Calculated properties

Task: estimate the transition-state theory on rev-vdW-DF2//r²SCAN+rVV10 result for the reaction O-H* + HfCp(OMe)3 → O-Hf(OMe)3* + CpH (HfCp(OMe)3 = (cyclopentadienyl)trimethoxohafnium) at a full inhibitor layer of acetic acid (bound by AcOH + OH* → C2H3O2* + H2O; 6.7 per nm²), less one molecule per cell, on amorphous HfO2 with 6.7 OH/nm² (1.19 nm² slab cell, gas phase at 10 Pa) (remark: not checked against measurements; a surface atom is drawn up, over an unknown barrier; an unconfirmed saddle; one patch of a glass that a learned potential made; with estimated vibrations).
Answer: log10 of the net rate per site in s⁻¹, ignoring competing reactions (150 °C) -18.0, log10 of the net rate per site in s⁻¹, ignoring competing reactions (250 °C) -16.0 and log10 of the net rate per site in s⁻¹, ignoring competing reactions (350 °C) -14.5